Relaxed structures from a DFT study of Sn at the coincidence interface of Ir(111) with Ti-terminated TiN(111)

They can include metastable forms and reference structures, such as a clean host or a free molecule. Learned potentials proposed many of the starting structures, and made any amorphous part.

A periodic cell (Ir95N39SnTi52), relaxed in r2SCAN with the first 42 atoms held:
187
Lattice="10.8748 0 0 -5.4374 9.4178 0 5.4374 -3.1393 22.7769" pbc="T T T"
N 8.325 -2.415 18.509
N 11.258 -1.698 18.538
N 14.237 -1.001 18.509
N 6.295 -0.256 18.518
N 9.211 0.513 18.538
N 12.149 1.181 18.538
N 10.056 3.412 18.509
N 2.066 4.091 18.518
N 7.945 5.579 18.518
N -0.002 6.277 18.484
N 4.222 1.892 18.575
N 7.121 2.71 18.575
N 4.963 4.812 18.575
Ti 12.946 -2.128 19.702
Ti 5.066 -1.48 19.694
Ti 7.995 -0.733 19.702
Ti 10.873 -0.001 19.678
Ti 2.955 0.66 19.691
Ti 5.984 1.402 19.691
Ti 8.822 2.229 19.691
Ti 11.678 2.857 19.702
Ti 3.658 3.531 19.691
Ti 6.664 4.481 19.691
Ti 9.62 5.127 19.694
Ti 1.621 5.767 19.694
Ti 4.53 6.526 19.691
Ir 9.544 -0.803 21.832
Ir 12.232 -0.751 21.832
Ir 10.843 1.551 21.832
Ir -0.002 6.277 21.841
Ir 4.015 -0.765 21.875
Ir 6.721 -0.771 21.879
Ir 8.104 1.493 21.891
Ir 2.676 1.65 21.891
Ir 9.526 3.86 21.875
Ir 1.407 3.979 21.879
Ir 8.178 6.206 21.879
Ir 2.766 6.319 21.875
Ir 5.526 6.272 21.891
Ir 5.365 1.597 22.014
Ir 6.806 3.848 22.014
Ir 4.136 3.97 22.014
Ir -0.036 1.553 1.373
Ir 2.692 1.564 1.362
Ir 5.45 1.566 1.364
Ir 8.151 1.552 1.364
Ir -1.416 3.918 1.399
Ir 1.308 3.892 1.396
Ir 4.055 3.895 1.36
Ir 6.771 3.937 1.362
Ir 2.729 6.236 1.4
Ir -2.729 6.317 1.399
Ir -0.01 6.275 1.437
Ir 5.429 6.284 1.369
Ir 1.388 8.609 1.397
Ir 4.084 8.616 1.377
Ir -4.092 8.657 1.377
Ir -1.349 8.666 1.402
Ir 1.336 0.774 3.571
Ir 4.064 0.795 3.594
Ir 6.783 0.776 3.591
Ir 9.492 0.771 3.588
Ir -0.039 3.126 3.592
Ir 2.697 3.131 3.586
Ir 5.419 3.132 3.589
Ir 8.122 3.127 3.595
Ir -1.404 5.498 3.588
Ir 1.344 5.474 3.6
Ir 4.085 5.481 3.576
Ir 6.777 5.49 3.59
Ir -0.01 7.849 3.605
Ir 2.716 7.828 3.595
Ir 5.425 7.842 3.591
Ir -2.737 7.864 3.596
Ir 2.693 -0.003 5.804
Ir 5.432 -0.001 5.805
Ir 8.148 -0.006 5.81
Ir 10.853 -0.007 5.81
Ir 1.332 2.321 5.779
Ir 4.056 2.342 5.817
Ir 9.491 2.349 5.814
Ir 6.778 2.353 5.817
Ir -0.047 4.701 5.77
Ir 2.712 4.694 5.771
Ir 5.406 4.704 5.807
Ir 8.116 4.714 5.803
Ir 1.343 7.045 5.798
Ir 4.056 7.047 5.806
Ir -1.392 7.062 5.79
Ir 6.759 7.067 5.811
Ir 4.086 -0.775 8.005
Ir 6.808 -0.808 8.002
Ir 9.495 -0.827 8.048
Ir 12.214 -0.769 8.041
Ir 2.741 1.512 8.034
Ir 10.793 1.513 8.043
Ir 5.428 1.568 8.03
Ir 8.117 1.566 8.043
Ir 4.096 3.89 8.028
Ir 6.742 3.926 8.034
Ir 9.394 3.926 8.016
Ir -0.066 6.302 7.959
Ir 2.709 6.254 8.003
Ir 5.395 6.251 8.038
Ir 8.102 6.301 8.002
Sn 1.309 3.856 8.069
Ir -1.422 5.537 10.176
Ir 0.023 7.809 10.168
Ir 4.12 0.75 10.309
Ir 6.812 0.735 10.3
Ir 8.072 3.178 10.31
Ir 1.232 5.427 10.263
Ir 3.969 5.42 10.306
Ir 6.736 5.542 10.311
Ir 2.706 7.75 10.306
Ir -2.705 7.909 10.284
Ir 5.427 7.855 10.347
Ir 9.466 0.723 10.367
Ir 1.291 0.795 10.355
Ir 2.662 3.066 10.411
Ir 5.395 3.129 10.365
Ir 10.686 3.105 10.401
Ti 4.908 -1.401 12.5
Ti 7.936 -0.66 12.505
Ti 10.881 0 12.51
Ti 2.884 0.74 12.491
Ti 5.818 1.481 12.497
Ti 8.82 2.137 12.493
Ti 0.918 2.905 12.52
Ti 3.824 3.649 12.522
Ti 6.701 4.286 12.5
Ti 9.675 4.953 12.513
Ti 1.798 5.882 12.516
Ti 4.648 6.548 12.479
Ti 7.498 7.181 12.494
N 9.609 -1.188 13.649
N 12.543 -0.516 13.647
N 0.486 4.606 13.642
N -1.675 6.714 13.614
N 1.224 7.528 13.617
N 4.586 0.258 13.67
N 7.521 1.002 13.676
N 10.497 1.696 13.659
N 2.557 2.411 13.699
N 5.451 3.14 13.714
N 8.382 3.844 13.668
N 3.382 5.323 13.686
N 6.266 6.003 13.681
Ti 6.271 -0.228 14.848
Ti 7.954 5.542 14.845
Ti 0.01 6.284 14.821
Ti 11.285 -1.698 14.868
Ti 3.337 -0.978 14.853
Ti 9.209 0.498 14.876
Ti 12.148 1.194 14.881
Ti 4.198 1.924 14.871
Ti 7.124 2.667 14.864
Ti 10.061 3.374 14.869
Ti 2.113 4.11 14.866
Ti 5.023 4.831 14.87
Ti 2.938 7.022 14.861
N 12.961 -2.185 16.088
N 5.019 -1.45 16.078
N 7.943 -0.711 16.09
N 10.879 -0.003 16.096
N 2.939 0.709 16.103
N 5.866 1.453 16.116
N 8.796 2.185 16.103
N 11.731 2.895 16.096
N 3.774 3.617 16.121
N 6.694 4.348 16.116
N 9.629 5.072 16.079
N 1.676 5.802 16.083
N 4.592 6.521 16.104
Ti 6.688 -1.926 17.326
Ti 9.609 -1.199 17.316
Ti 12.548 -0.501 17.319
Ti 4.612 0.229 17.343
Ti 7.544 0.978 17.334
Ti 10.472 1.696 17.32
Ti 2.512 2.395 17.337
Ti 8.368 3.877 17.345
Ti 0.427 4.589 17.329
Ti 3.335 5.306 17.345
Ti 6.26 6.043 17.333
Ti 9.199 6.751 17.328
Ti 5.439 3.138 17.38

A periodic cell (Ir95N39SnTi52), relaxed in r2SCAN with the first 42 atoms held:
187
Lattice="10.8748 0 0 -5.4374 9.4178 0 5.4374 -3.1393 22.7769" pbc="T T T"
N 8.325 -2.415 18.509
N 11.258 -1.698 18.538
N 14.237 -1.001 18.509
N 6.295 -0.256 18.518
N 9.211 0.513 18.538
N 12.149 1.181 18.538
N 10.056 3.412 18.509
N 2.066 4.091 18.518
N 7.945 5.579 18.518
N -0.002 6.277 18.484
N 4.222 1.892 18.575
N 7.121 2.71 18.575
N 4.963 4.812 18.575
Ti 12.946 -2.128 19.702
Ti 5.066 -1.48 19.694
Ti 7.995 -0.733 19.702
Ti 10.873 -0.001 19.678
Ti 2.955 0.66 19.691
Ti 5.984 1.402 19.691
Ti 8.822 2.229 19.691
Ti 11.678 2.857 19.702
Ti 3.658 3.531 19.691
Ti 6.664 4.481 19.691
Ti 9.62 5.127 19.694
Ti 1.621 5.767 19.694
Ti 4.53 6.526 19.691
Ir 9.544 -0.803 21.832
Ir 12.232 -0.751 21.832
Ir 10.843 1.551 21.832
Ir -0.002 6.277 21.841
Ir 4.015 -0.765 21.875
Ir 6.721 -0.771 21.879
Ir 8.104 1.493 21.891
Ir 2.676 1.65 21.891
Ir 9.526 3.86 21.875
Ir 1.407 3.979 21.879
Ir 8.178 6.206 21.879
Ir 2.766 6.319 21.875
Ir 5.526 6.272 21.891
Ir 5.365 1.597 22.014
Ir 6.806 3.848 22.014
Ir 4.136 3.97 22.014
Ir -0.026 1.564 1.378
Ir 2.702 1.572 1.365
Ir 5.458 1.573 1.364
Ir 8.158 1.559 1.364
Ir -1.409 3.925 1.401
Ir 1.318 3.899 1.394
Ir 4.065 3.903 1.365
Ir 6.779 3.945 1.364
Ir 2.738 6.241 1.4
Ir -2.727 6.326 1.395
Ir -0.003 6.28 1.439
Ir 5.441 6.29 1.366
Ir 1.396 8.615 1.395
Ir 4.091 8.619 1.378
Ir -4.077 8.658 1.378
Ir -1.341 8.674 1.399
Ir 1.35 0.797 3.588
Ir 4.078 0.804 3.596
Ir 6.796 0.786 3.593
Ir 9.506 0.78 3.589
Ir -0.025 3.12 3.58
Ir 2.711 3.141 3.593
Ir 5.433 3.142 3.589
Ir 8.136 3.138 3.596
Ir -1.376 5.5 3.602
Ir 1.358 5.484 3.601
Ir 4.085 5.485 3.596
Ir 6.792 5.499 3.592
Ir 2.745 7.843 3.579
Ir -2.734 7.882 3.579
Ir 0.003 7.861 3.6
Ir 5.442 7.851 3.589
Ir 2.713 0.004 5.809
Ir 5.45 0.01 5.809
Ir 8.168 0.006 5.805
Ir 10.87 0.005 5.819
Ir 1.348 2.344 5.807
Ir 4.076 2.351 5.818
Ir 6.797 2.367 5.817
Ir 9.51 2.36 5.808
Ir -0.011 4.682 5.767
Ir 2.71 4.694 5.81
Ir 5.423 4.714 5.818
Ir 8.136 4.728 5.809
Ir -1.39 7.089 5.767
Ir 1.384 7.079 5.766
Ir 4.073 7.069 5.807
Ir 6.781 7.081 5.806
Ir 9.523 -0.803 8.044
Ir 12.243 -0.756 8.045
Ir 4.082 -0.709 8.01
Ir 6.857 -0.728 8.002
Ir 2.729 1.574 8.046
Ir 5.457 1.585 8.03
Ir 8.146 1.592 8.044
Ir 10.843 1.579 8.045
Ir 1.362 3.85 8.005
Ir 4.068 3.905 8.03
Ir 6.771 3.947 8.03
Ir 9.446 3.907 8.011
Ir 2.765 6.243 8.006
Sn -0.01 6.287 7.984
Ir 5.418 6.272 8.043
Ir 8.073 6.316 8.003
Ir 1.3 5.447 10.235
Ir -1.399 5.573 10.246
Ir 0.066 7.85 10.238
Ir 4.14 0.789 10.314
Ir 6.853 0.785 10.318
Ir 2.672 3.101 10.321
Ir 5.432 3.148 10.348
Ir -0.091 3.163 10.296
Ir 8.12 3.212 10.313
Ir 4.025 5.446 10.311
Ir 6.761 5.558 10.322
Ir 2.737 7.776 10.288
Ir -2.67 7.924 10.296
Ir 1.323 0.81 10.356
Ir 9.509 0.759 10.351
Ir 5.46 7.874 10.354
Ti 4.891 -1.423 12.518
Ti 7.915 -0.667 12.498
Ti 10.873 -0.008 12.509
Ti 2.878 0.727 12.491
Ti 5.802 1.472 12.499
Ti 8.796 2.122 12.488
Ti 0.902 2.885 12.5
Ti 3.813 3.643 12.501
Ti 6.693 4.283 12.501
Ti 9.653 4.935 12.516
Ti 1.772 5.875 12.516
Ti 4.636 6.549 12.489
Ti 7.49 7.181 12.498
N 9.595 -1.188 13.647
N 12.535 -0.521 13.649
N 10.487 1.692 13.648
N 0.474 4.593 13.629
N -1.692 6.701 13.63
N 1.218 7.518 13.626
N 4.576 0.248 13.676
N 7.507 0.994 13.68
N 2.546 2.409 13.68
N 5.436 3.134 13.706
N 8.364 3.832 13.677
N 3.371 5.32 13.678
N 6.255 5.999 13.682
Ti 6.262 -0.236 14.849
Ti 0 6.272 14.822
Ti 11.276 -1.7 14.871
Ti 3.326 -0.979 14.865
Ti 9.201 0.495 14.869
Ti 12.139 1.193 14.87
Ti 4.187 1.922 14.866
Ti 7.11 2.66 14.864
Ti 10.052 3.366 14.864
Ti 2.104 4.104 14.852
Ti 5.011 4.823 14.865
Ti 7.942 5.535 14.852
Ti 2.928 7.018 14.862
N 12.954 -2.189 16.091
N 5.014 -1.456 16.08
N 7.94 -0.713 16.09
N 10.873 -0.004 16.094
N 2.932 0.708 16.103
N 5.857 1.45 16.116
N 8.79 2.181 16.102
N 11.726 2.892 16.09
N 3.766 3.614 16.117
N 6.685 4.343 16.117
N 9.623 5.066 16.081
N 1.671 5.797 16.081
N 4.585 6.517 16.103
Ti 6.684 -1.929 17.329
Ti 9.606 -1.2 17.318
Ti 12.544 -0.502 17.319
Ti 4.609 0.23 17.344
Ti 7.542 0.976 17.332
Ti 10.469 1.693 17.317
Ti 2.509 2.392 17.333
Ti 8.365 3.874 17.344
Ti 0.425 4.587 17.329
Ti 3.333 5.305 17.343
Ti 6.255 6.042 17.332
Ti 9.198 6.749 17.33
Ti 5.436 3.137 17.38

A periodic cell (Ir95N39SnTi52), relaxed in r2SCAN with the first 42 atoms held:
187
Lattice="10.8748 0 0 -5.4374 9.4178 0 5.4374 -3.1393 22.7769" pbc="T T T"
N 8.325 -2.415 18.509
N 11.258 -1.698 18.538
N 14.237 -1.001 18.509
N 6.295 -0.256 18.518
N 9.211 0.513 18.538
N 12.149 1.181 18.538
N 10.056 3.412 18.509
N 2.066 4.091 18.518
N 7.945 5.579 18.518
N -0.002 6.277 18.484
N 4.222 1.892 18.575
N 7.121 2.71 18.575
N 4.963 4.812 18.575
Ti 12.946 -2.128 19.702
Ti 5.066 -1.48 19.694
Ti 7.995 -0.733 19.702
Ti 10.873 -0.001 19.678
Ti 2.955 0.66 19.691
Ti 5.984 1.402 19.691
Ti 8.822 2.229 19.691
Ti 11.678 2.857 19.702
Ti 3.658 3.531 19.691
Ti 6.664 4.481 19.691
Ti 9.62 5.127 19.694
Ti 1.621 5.767 19.694
Ti 4.53 6.526 19.691
Ir 9.544 -0.803 21.832
Ir 12.232 -0.751 21.832
Ir 10.843 1.551 21.832
Ir -0.002 6.277 21.841
Ir 4.015 -0.765 21.875
Ir 6.721 -0.771 21.879
Ir 8.104 1.493 21.891
Ir 2.676 1.65 21.891
Ir 9.526 3.86 21.875
Ir 1.407 3.979 21.879
Ir 8.178 6.206 21.879
Ir 2.766 6.319 21.875
Ir 5.526 6.272 21.891
Ir 5.365 1.597 22.014
Ir 6.806 3.848 22.014
Ir 4.136 3.97 22.014
Ir -0.029 1.561 1.374
Ir 2.697 1.572 1.362
Ir 5.456 1.573 1.361
Ir 8.157 1.559 1.361
Ir -1.411 3.926 1.399
Ir 1.315 3.9 1.396
Ir 4.061 3.904 1.363
Ir 6.777 3.946 1.361
Ir 2.735 6.244 1.403
Ir -2.73 6.327 1.397
Ir -0.007 6.281 1.438
Ir 5.439 6.294 1.364
Ir 1.394 8.615 1.395
Ir 4.092 8.622 1.375
Ir -4.085 8.66 1.374
Ir -1.346 8.672 1.399
Ir 1.343 0.799 3.58
Ir 4.074 0.806 3.586
Ir 6.794 0.787 3.59
Ir 9.501 0.781 3.585
Ir -0.029 3.134 3.59
Ir 2.707 3.141 3.591
Ir 5.429 3.142 3.583
Ir 8.132 3.136 3.589
Ir -1.38 5.501 3.601
Ir 1.356 5.487 3.6
Ir 4.078 5.487 3.589
Ir 6.784 5.499 3.588
Ir 2.727 7.841 3.594
Ir -2.726 7.875 3.592
Ir 0.002 7.863 3.601
Ir 5.434 7.854 3.582
Ir 2.707 0.001 5.785
Ir 5.446 0.016 5.802
Ir 8.162 0.011 5.806
Ir 10.863 0.007 5.813
Ir 1.343 2.347 5.804
Ir 4.073 2.354 5.808
Ir 6.791 2.368 5.811
Ir 9.501 2.362 5.809
Ir -0.031 4.713 5.777
Ir 2.705 4.695 5.802
Ir 5.429 4.72 5.795
Ir 8.129 4.728 5.798
Ir -1.38 7.083 5.786
Ir 1.359 7.068 5.793
Ir 4.068 7.066 5.81
Ir 6.774 7.08 5.796
Ir -0.03 6.292 7.946
Ir 4.097 -0.752 7.992
Ir 6.826 -0.775 7.996
Ir 9.516 -0.799 8.042
Ir 12.232 -0.759 8.027
Ir 2.718 1.551 7.985
Ir 5.447 1.587 8.025
Ir 8.139 1.589 8.036
Ir 10.839 1.581 8.045
Ir 1.296 3.921 7.978
Ir 4.096 3.925 7.99
Ir 6.768 3.946 8.019
Ir 9.461 3.954 8
Ir 2.703 6.24 8.006
Ir 5.418 6.273 8.025
Ir 8.115 6.322 7.999
Sn 2.649 3.105 10.208
Ir 1.249 5.508 10.187
Ir -1.391 5.572 10.165
Ir 0.037 7.841 10.162
Ir 4.179 0.747 10.326
Ir 6.852 0.779 10.309
Ir -0.172 3.147 10.326
Ir 8.11 3.225 10.311
Ir 4.029 5.483 10.303
Ir 6.758 5.556 10.311
Ir 2.726 7.777 10.289
Ir -2.687 7.943 10.292
Ir 1.295 0.768 10.358
Ir 9.504 0.75 10.358
Ir 5.477 3.14 10.364
Ir 5.448 7.865 10.366
Ti 4.904 -1.422 12.505
Ti 7.924 -0.665 12.498
Ti 10.866 -0.011 12.525
Ti 2.871 0.69 12.497
Ti 5.81 1.467 12.505
Ti 8.793 2.121 12.488
Ti 0.871 2.873 12.53
Ti 6.703 4.287 12.506
Ti 9.655 4.936 12.499
Ti 1.788 5.864 12.512
Ti 4.646 6.55 12.505
Ti 7.498 7.173 12.493
Ti 3.853 3.665 12.588
N 0.474 4.596 13.627
N -1.679 6.7 13.617
N 1.224 7.513 13.615
N 9.598 -1.192 13.658
N 12.535 -0.531 13.657
N 4.581 0.24 13.678
N 7.51 0.992 13.686
N 10.482 1.692 13.661
N 2.558 2.403 13.668
N 5.448 3.132 13.719
N 8.372 3.832 13.673
N 3.381 5.326 13.693
N 6.263 6.001 13.688
Ti 6.269 -0.24 14.85
Ti 7.95 5.536 14.85
Ti 0.003 6.269 14.818
Ti 11.284 -1.7 14.879
Ti 3.335 -0.991 14.86
Ti 9.201 0.495 14.876
Ti 12.156 1.2 14.866
Ti 4.186 1.912 14.872
Ti 7.113 2.662 14.869
Ti 10.05 3.37 14.865
Ti 2.106 4.097 14.856
Ti 5.022 4.828 14.887
Ti 2.933 7.01 14.859
N 12.959 -2.191 16.092
N 5.017 -1.459 16.078
N 7.941 -0.716 16.092
N 10.876 -0.002 16.095
N 2.934 0.705 16.102
N 5.859 1.447 16.117
N 8.791 2.181 16.105
N 11.727 2.891 16.093
N 3.767 3.611 16.119
N 6.692 4.343 16.121
N 9.626 5.067 16.08
N 1.672 5.795 16.081
N 4.588 6.52 16.108
Ti 6.685 -1.929 17.329
Ti 9.604 -1.202 17.323
Ti 12.546 -0.503 17.32
Ti 4.611 0.227 17.345
Ti 7.543 0.975 17.335
Ti 10.472 1.691 17.319
Ti 2.51 2.393 17.338
Ti 8.367 3.875 17.345
Ti 0.426 4.586 17.329
Ti 3.332 5.306 17.347
Ti 6.26 6.042 17.335
Ti 9.199 6.748 17.329
Ti 5.437 3.135 17.384

A slab (Ir95N39SnTi52, net moment 8.3 μB), relaxed in r2SCAN with the first 42 atoms held:
187
Lattice="10.8748 0 0 -5.4374 9.4178 0 0 0 33.45" pbc="T T F"
N 9.21 0.513 12.511
N 1.273 1.18 12.511
N 4.221 1.892 12.548
N 7.12 2.71 12.548
N -0.82 3.412 12.482
N 2.065 4.091 12.491
N 4.962 4.812 12.548
N -2.931 5.579 12.491
N -0.003 6.277 12.458
N 2.887 7.002 12.482
N 5.82 7.72 12.511
N -2.076 8.417 12.482
N 0.857 9.162 12.491
Ti 2.953 0.66 13.664
Ti 5.983 1.402 13.664
Ti 8.821 2.228 13.664
Ti 0.802 2.857 13.676
Ti 3.657 3.531 13.664
Ti 6.663 4.481 13.664
Ti -1.256 5.127 13.667
Ti 1.619 5.767 13.667
Ti 4.529 6.525 13.664
Ti -3.367 7.29 13.676
Ti -0.372 7.937 13.667
Ti 2.556 8.684 13.676
Ti 5.435 9.417 13.651
Ir -0.034 1.551 15.805
Ir -1.351 3.859 15.848
Ir -0.003 6.277 15.814
Ir 2.764 6.319 15.848
Ir 4.106 8.614 15.805
Ir -4.081 8.667 15.805
Ir -1.423 8.653 15.848
Ir 8.103 1.493 15.865
Ir 2.675 1.649 15.865
Ir 1.406 3.979 15.853
Ir -2.698 6.206 15.853
Ir 5.525 6.271 15.865
Ir 1.283 8.647 15.853
Ir 5.364 1.596 15.988
Ir 6.804 3.847 15.988
Ir 4.135 3.97 15.988
Ti 2.924 0.725 6.504
Ti 5.852 1.449 6.509
Ti 8.778 2.172 6.503
Ti 0.834 2.896 6.502
Ti 3.762 3.62 6.509
Ti 6.687 4.344 6.509
Ti -1.259 5.067 6.503
Ti 1.672 5.795 6.503
Ti 4.598 6.518 6.503
Ti -3.351 7.243 6.502
Ti -0.424 7.969 6.503
Ti 2.506 8.693 6.502
Ti 5.434 9.417 6.5
N 4.599 0.241 7.615
N 7.526 0.969 7.615
N -0.419 1.69 7.61
N 2.51 2.411 7.615
N 5.434 3.138 7.619
N 8.36 3.863 7.615
N 0.416 4.585 7.61
N 3.343 5.31 7.615
N 6.267 6.034 7.615
N -1.678 6.76 7.61
N 1.252 7.486 7.61
N 4.178 8.21 7.61
N -3.768 8.931 7.61
Ti 9.199 0.485 8.817
Ti 1.255 1.204 8.818
Ti 4.184 1.93 8.829
Ti 7.106 2.66 8.829
Ti -0.842 3.381 8.82
Ti 2.087 4.098 8.818
Ti 5.013 4.825 8.829
Ti -2.935 5.556 8.818
Ti -0.003 6.277 8.812
Ti 2.925 6.998 8.82
Ti 5.85 7.725 8.817
Ti -2.091 8.452 8.82
Ti 0.839 9.177 8.818
N 2.929 0.716 10.066
N 5.856 1.452 10.076
N 8.784 2.179 10.066
N 0.84 2.892 10.06
N 3.763 3.615 10.076
N 6.683 4.346 10.075
N -1.259 5.07 10.055
N 1.67 5.793 10.054
N 4.589 6.518 10.066
N -3.356 7.239 10.06
N -0.421 7.968 10.055
N 2.506 8.7 10.06
N 5.434 9.416 10.063
Ti 4.613 0.233 11.319
Ti 7.543 0.978 11.312
Ti -0.409 1.695 11.296
Ti 2.509 2.392 11.312
Ti 8.361 3.878 11.319
Ti 0.423 4.585 11.31
Ti 3.329 5.301 11.319
Ti 6.251 6.043 11.312
Ti -1.68 6.753 11.309
Ti 1.249 7.491 11.309
Ti 4.168 8.217 11.296
Ti -3.768 8.919 11.296
Ti 5.434 3.138 11.352
Ir 1.344 0.803 18.114
Ir 9.502 0.763 18.113
Ir 0.007 3.152 18.12
Ir -1.342 5.48 18.136
Ir 1.357 5.517 18.149
Ir 6.834 5.472 18.149
Ir -2.713 7.832 18.119
Ir -0.024 7.836 18.136
Ir 2.699 7.847 18.119
Ir 5.457 7.848 18.115
Ir 4.033 0.783 18.154
Ir 6.757 0.759 18.151
Ir 5.435 3.138 18.193
Ir 8.176 3.103 18.155
Ir 2.713 3.184 18.152
Ir 4.093 5.53 18.156
Ir 8.152 0.003 20.342
Ir 9.522 2.339 20.344
Ir 1.36 2.351 20.341
Ir -1.371 7.056 20.343
Ir 4.083 7.08 20.343
Ir 6.795 7.06 20.341
Ir -2.737 9.412 20.344
Ir 5.436 9.417 20.332
Ir 6.796 2.344 20.37
Ir 4.07 2.353 20.363
Ir 0.004 4.702 20.355
Ir 2.728 4.723 20.363
Ir 5.447 4.712 20.363
Ir 8.163 4.692 20.352
Ir 1.355 7.077 20.354
Ir -0.022 9.417 20.353
Ir -0.003 1.566 22.576
Ir 2.716 1.566 22.579
Ir 5.437 1.567 22.585
Ir 8.156 1.567 22.584
Ir -1.349 3.926 22.557
Ir 1.358 3.92 22.573
Ir 4.066 3.93 22.565
Ir 6.798 3.92 22.584
Ir -2.722 6.275 22.57
Ir -0.003 6.278 22.567
Ir 2.719 6.282 22.574
Ir 5.437 6.28 22.578
Ir -4.082 8.632 22.577
Ir -1.362 8.632 22.571
Ir 1.359 8.622 22.557
Ir 4.077 8.636 22.577
Ir 1.358 0.783 24.782
Ir 4.092 0.791 24.79
Ir 6.796 0.796 24.796
Ir 9.5 0.792 24.793
Ir -0.007 3.143 24.771
Ir 2.724 3.144 24.77
Ir 5.447 3.132 24.796
Ir 8.146 3.13 24.795
Ir -1.358 5.482 24.767
Ir 1.357 5.495 24.784
Ir 4.076 5.486 24.772
Ir 6.798 5.473 24.789
Ir -2.719 7.844 24.778
Ir 0.005 7.849 24.768
Ir 5.437 7.849 24.783
Ir 2.708 7.853 24.771
Ir -0.012 4.699 26.946
Ir 2.729 4.703 26.946
Ir 1.36 7.077 26.945
Ir 2.719 -0.001 26.955
Ir -1.292 2.341 26.967
Ir 4.01 2.339 26.968
Ir 1.361 2.357 26.954
Ir -2.698 4.769 26.966
Ir 5.414 4.773 26.966
Ir -1.358 7.059 26.951
Ir 4.073 7.061 26.954
Ir 6.795 7.06 26.955
Ir -0.046 9.366 26.965
Ir 2.762 9.367 26.968
Ir 5.438 9.415 26.957
Sn 6.796 2.353 27.433
